Ba3Mg2Hf3As10 [Amm2], on the lattice of Ba3Mg2Hf3Sb10
functional: PBE
near-Fermi-level density of states (DOS, window half-width ≈ 0.4 eV): 0.388 states/eV per atom